{"formula": "TaNb2MoS8", "sg": "#25", "case": "-0.5% axial strain in the [100] direction", "xc": "r2SCAN+D3(BJ)", "longest distance from S to its first shell of neighbours [Å]": 2.477, "mean transverse strain [%]": 0.082}
{"formula": "ScNbCN", "sg": "#187", "xc": "PET-MAD-S 1.6 (machine-learned potential)", "volume [Å³/atom]": 11.3}
{"formula": "Sr2Rh4NiP3", "sg": "#115", "xc": "r²SCAN", "density of states within about 0.2 eV of the Fermi level [states/eV per atom]": 0.554, "spin polarisation near the Fermi level [%]": 2.14, "largest spin moment on one atom [μB]": 0.599}
{"formula": "C5H5BrIN", "sg": "#11", "xc": "PET-MAD-S 1.6+D3(BJ) (machine-learned potential)", "lowest optical phonon at the zone centre (negative if imaginary) [cm⁻¹]": 25.72}
{"formula": "Ba5Sr3Ca2Zn2", "sg": "#107", "case": "I4mm atomic arrangement with 53% mixed pairs", "xc": "PET-OMat-S (machine-learned potential)", "volume [Å³/atom]": 47.8}
{"formula": "Zn4TeSSe2", "sg": "Cm", "case": "-2.4% uniaxial strain along [010]", "xc": "r²SCAN", "calculated band gap [eV]": 1.27}
{"formula": "LaV2O6", "sg": "#12", "xc": "SevenNet-0 (machine-learned potential)", "remark": "doubtful: it relaxed to a cell whose proportions differ from the given one's by over 8%", "bulk modulus [GPa]": 86}
{"formula": "YNi2In", "sg": "#194", "xc": "PBEsol+SOC", "calculated band gap [eV]": 0.00}
{"formula": "Sc2IrCo", "sg": "I41/amd", "xc": "PET-OMat-S (machine-learned potential)", "bulk modulus [GPa]": 136}
{"formula": "Sc2S2Te", "sg": "#71", "case": "biaxially strained by +1.5% in the (001) plane", "xc": "r²SCAN", "calculated smallest direct gap [eV]": 1.615}
{"formula": "Pt5Pd2Zn", "sg": "I4/mmm", "case": "+2.4% biaxial strain in the (100) plane", "xc": "r²SCAN", "density of states within about 0.2 eV of the Fermi level [states/eV per atom]": 0.948, "mean in-plane stress, positive in tension [GPa]": 4.141}
{"formula": "rock-salt TlCl", "sg": "Fm-3m", "case": "+2% biaxial strain in the (110) plane, other dimensions held", "xc": "PET-OMat-S (machine-learned potential)", "lowest optical phonon at the zone centre (negative if imaginary) [cm⁻¹]": 42.27}
{"formula": "GeAsSe", "sg": "#52", "case": "biaxially strained by +2.25% in the (001) plane", "xc": "HSE06+D3(BJ)", "calculated band gap [eV]": 2.05}
{"formula": "Ga5N3O3", "sg": "#25", "xc": "LAK", "remark": "doubtful: it includes the strain energy of another functional's geometry", "energy of formation [eV/atom]": -1.30}
{"formula": "V2NiAl2B2", "sg": "#65", "case": "biaxially strained by -3% in the (001) plane", "xc": "MACE-MPA-0 (machine-learned potential)", "energy relative to the unstrained cell [meV/atom]": 20.53, "mean in-plane stress, positive in tension [GPa]": -10.12}
{"formula": "Cu2MoBr6", "sg": "#148", "xc": "HSE", "largest spin moment on one atom [μB]": 1.843}